Crystal  Space group  System  Method  Remark  Result
clausthalite (PbSe)  -  Zn_Pb, in the growth that favours it most, with chemical potentials relative to the elements of -1.66 eV for Zn and -1.33 eV for Pb  r²SCAN+rVV10 with HSE06 band edges  not checked against measurements  E_form at the VBM (q = 0) 0.97 eV; defect formation energy E^f for a mid-gap Fermi level 0.97 eV
ordered In0.5Al0.5P  P-4m2  C_Al, in the growth that favours it most, with chemical potentials relative to the elements of 0 eV for C and -1.49 eV for Al  r²SCAN with HSE06 band edges  not checked against measurements  E_form at the VBM (q = +1) 2.96 eV; E_form at the VBM (q = 0) 4.21 eV; E_form at the VBM (q = -1) 5.74 eV; E_form at the VBM (q = -2) 8.18 eV; defect formation energy E^f for a mid-gap Fermi level 4.09 eV
ordered AlSb0.125As0.875  F-43m  Br_Sb, an ordered alloy, in the growth that favours it most, with chemical potentials relative to the elements of -1.67 eV for Br and -0.54 eV for Sb  r²SCAN with HSE06 band edges  not checked against measurements  E_form at the VBM (q = +2) -0.28 eV; E_form at the VBM (q = +1) 1.15 eV; E_form at the VBM (q = 0) 2.45 eV; defect formation energy E^f for a mid-gap Fermi level 1.37 eV
ordered ZnSe0.25S0.75  P-43m  Mo_i, an ordered alloy, in the growth that favours it most, with chemical potentials relative to the elements of 0 eV for Mo  r²SCAN with HSE06 band edges  a lower state may be missing; the defect may not keep this charge in a larger cell; not checked against measurements  E_form at the VBM (q = -2) 11.45 eV
ordered In0.25Al0.75P  P-43m  Cd_In, an ordered alloy, in the growth that favours it most, with chemical potentials relative to the elements of -0.07 eV for Cd and -0.49 eV for In  r²SCAN with HSE06 band edges  not checked against measurements  E_form at the VBM (q = 0) 1.37 eV; E_form at the VBM (q = -1) 1.61 eV; defect formation energy E^f for a mid-gap Fermi level 0.41 eV
ordered Ga0.25Al0.75P  P-43m  B_Ga, an ordered alloy, in the growth that favours it most, with chemical potentials relative to the elements of -0.26 eV for B and -0.35 eV for Ga  r²SCAN with HSE06 band edges  not checked against measurements  E_form at the VBM (q = 0) 1.45 eV; defect formation energy E^f for a mid-gap Fermi level 1.45 eV
Aurivillius-phase SrBi2Ta2O9  Cmc21  Ag_Bi, in the growth that favours it most, with chemical potentials relative to the elements of 0 eV for Ag and -1.73 eV for Bi  r²SCAN with HSE06 band edges  not checked against measurements  E_form at the VBM (q = -2) 5.60 eV; defect formation energy E^f for a mid-gap Fermi level 1.83 eV
luzonite-type Ga0.75Al0.25As  -  Si_i, an ordered alloy, with the pure elements as reservoirs  HSE06  a lower state may be missing; the guest may have taken a host atom's site; not checked against measurements  E_form at the VBM (q = +4) 2.12 eV
ferroelectric LiNbO3  -  Sn_Nb, with the pure elements as reservoirs  HSE06  a hybrid suits this metal reservoir poorly; not checked against measurements  E_form at the VBM (q = +2) 3.91 eV; E_form at the VBM (q = +1) 5.13 eV
MgZnO2  Pmc21  P on Zn's site, an ordered alloy, in the growth that favours it most, with chemical potentials relative to the elements of -1.41 eV for P and 0 eV for Zn  r²SCAN with HSE06 band edges  the host itself is unstable; the chemical potentials are unsure; an unsure finite-size correction; not checked against measurements  E_form at the VBM (q = +3) -5.57 eV; E_form at the VBM (q = +2) -2.29 eV; defect formation energy E^f for a mid-gap Fermi level 0.23 eV
ZrSiO4  I41/amd  Ba_Si, in the growth that favours it most, with chemical potentials relative to the elements of -5.82 eV for Ba and -7.11 eV for Si  r²SCAN with HSE06 band edges  not converged with the cell's size; not checked against measurements  E_form at the VBM (q = +3) 4.93 eV; E_form at the VBM (q = +2) 5.89 eV; E_form at the VBM (q = +1) 6.79 eV; E_form at the VBM (q = 0) 8.23 eV; E_form at the VBM (q = -2) 13.96 eV; defect formation energy E^f for a mid-gap Fermi level 7.52 eV
rhombohedral YOF  R-3m  Ba_Y, in the growth that favours it most, with chemical potentials relative to the elements of -5.53 eV for Ba and -8.04 eV for Y  r²SCAN with HSE06 band edges  not checked against measurements  E_form at the VBM (q = +1) 1.86 eV; E_form at the VBM (q = -1) 4.37 eV; defect formation energy E^f for a mid-gap Fermi level 1.05 eV